DFT results

| compound | space group | system | method | remark | ω_max(Γ) [cm⁻¹] |
|---|---|---|---|---|---|
| tungsten molybdenum vanadium carbide (WMo2VC4) | No. 25 | - | SevenNet-l3i5 (machine-learned potential) | without LO-TO splitting | 753 |
| Pd2InAl | P4/mmm | - | N12 | without LO-TO splitting | 266 |
| Ti3Cr2 | R-3m | - | BEEF-vdW | without LO-TO splitting | 279 |
| Ga3NPSb | P3m1 | at 6 GPa | MACE-MPA-0 (machine-learned potential) | doubtful: it relaxed to a cell whose proportions differ from the given one's by over 8%; without LO-TO splitting | 441 |
| In2Sb2S3Se3 | No. 160 | ε_biax = +2% in the (0001) plane | PET-OMat-S+D3(BJ) (machine-learned potential) | without LO-TO splitting | 252 |
| intermetallic IrCd2 | No. 225 | - | r²SCAN | without LO-TO splitting | 144 |
| Y2TeH4 | No. 166 | - | r2SCAN+D3(BJ) | without LO-TO splitting | 1156 |
| Rb2SnH6 | P-3m1 | on the lattice of K2SnH6 | PBEsol | without LO-TO splitting | 1587 |
| Na2Al2STeSe2 | C2 | on the lattice of Ag2Al2STeSe2 | r²SCAN | without LO-TO splitting | 450 |
| zirconium niobium tungsten nitride (ZrNbWN3) | No. 164 | - | SevenNet-l3i5 (machine-learned potential) | without LO-TO splitting | 703 |
| copper fluoride (CuF3) | No. 167 | ε_biax = +1.2% in the (10-10) plane | PET-OMAD-S+D3(BJ) (machine-learned potential) | without LO-TO splitting | 559 |
| BaCaZn2Sn2 | P-3m1 | - | PET-OMat-S (machine-learned potential) | without LO-TO splitting | 184 |